- BeMgGeTe4 (space group I-4): r2SCAN0 calculated lowest direct band-gap energy E_dir 2.803 eV
- ordered In0.625Al0.375As (space group R3m), using the In5Al3P8 cell parameters: HSEsol+SOC calculated band-gap energy 1.15 eV
- ordered W0.25Mo0.75C (space group Pmm2): HISS calculated band-gap energy 0.00 eV
- YLuO3 (space group Pnma), (001) biaxial strain, ε∥ = +4.5%, ε⊥ = 0: HISS calculated lowest direct band-gap energy E_dir 6.399 eV
- ordered Zr0.25Ti0.75B (space group Pmm2): DFT-r2SCAN electron-phonon interaction constant lambda 0.467, electron mean free path at 300 K 3.863 nm
- ZrAgZn2 (space group Fm-3m): PBEsol+SOC volume per atom 16.2 Å3/atom
- Pt3Cu (space group I4/mmm): r2SCAN+rVV10 mean density of states in a window of roughly ±0.2 eV centred on EF 1.180 states/eV per atom, average Fermi velocity 2.737 10⁵ m/s
- Pt2IrSi3 (space group P4/mmm): DFT (LDA) E_form -0.28 eV atom⁻¹
- RuCo2Ga (space group Fm-3m): DFT-PBEsol magnetization M 1.04 μ_B/atom
- Mg4Zn2S3Se3 (space group P3m1): MACE-MPA-0 (machine-learned potential) volume per atom 24.1 Å3/atom
- BaMg2Pt (space group R3m): WC mean density of states in a window of roughly ±0.2 eV centred on EF 0.616 states/eV per atom, average Fermi velocity 4.599 10⁵ m/s
- Ba2NF (space group R-3m), at a pressure of 2 GPa: DFT-r2SCAN lowest ω_opt(Γ) (< 0 if imaginary) 66.20 1/cm